Within DD-PBE0 on HSE06 geometries, Pd on the Hf site in monoclinic hafnium(IV) oxide (charge -3, spin 1/2, about C1 symmetry, nucleus: O with 4 Hf at 2.08 to 2.32 Å, 4.56 Å from the atom with the most spin) is found to have a ¹⁷O A$_{iso}$ of -3.64 MHz, an axial component of the ¹⁷O hyperfine tensor, (A∥ − A$_{iso}$)/2 of -0.85 MHz, a ¹⁷O quadrupole coupling constant of -0.74 MHz and an integrated spin magnetization in the atom's Voronoi volume of 0.005 electrons.
Within r2SCAN on HSE06 geometries, a defect pair of C on the O site and Hf on the Zr site in monoclinic zirconium(IV) oxide (P2$_1$/c) (charge +1, spin 1/2, on the O site with 3 Zr at a mean 2.09 Å, about C1 symmetry, nucleus: O with 3 Zr at 2.05 to 2.15 Å, 2.75 Å from the atom with the most spin) (remark: in a test radical the isotropic part was over 25% off the all-electron value) is found to have a ¹⁷O A$_{iso}$ of -9.12 MHz and an axial component of the ¹⁷O hyperfine tensor, (A∥ − A$_{iso}$)/2 of -4.07 MHz.
A defect pair of Ga on the Al site and Hf on the Al site in alpha-aluminum(III) oxide (charge 0, spin 1/2, about C3 symmetry, nucleus: O with 2 Al at 1.80 Å and 1 Hf at 2.04 Å, 2.42 Å from the atom with the most spin, mean of 3 alike) was studied in PBEsol on HSE06 geometries (remark: this charge is never the stable one), where its ¹⁷O A$_{iso}$ equals -49.2 MHz, its axial component of the ¹⁷O hyperfine tensor, (A∥ − A$_{iso}$)/2 equals -14.6 MHz, its ¹⁷O quadrupole coupling constant equals -2.72 MHz and its integrated spin magnetization in the atom's Voronoi volume equals 0.102 electrons.